Calculated properties

When orthorhombic Nb2WMoSe8 (Pmm2, #25) is calculated with r2SCAN+D3(BJ), the unit-cell edge length a is 3.379 Å, the b lattice parameter is 12.91 Å, the lattice parameter c is 5.857 Å, the density is 7.131 g/cm^3 and the average nearest-neighbor distance ⟨d_NN⟩ is 2.558 Å. When Mn2PtPdNi2 (P4/mmm) (at 6 GPa) is calculated with PBEsol, the unit-cell edge length a is 2.746 Å, the lattice parameter c is 9.971 Å, the density is 11.68 g/cm^3, the average nearest-neighbor distance ⟨d_NN⟩ is 2.498 Å, the min. Pd–1NN distance is 2.642 Å and the longest Pd bond length in the first coordination shell is 2.746 Å.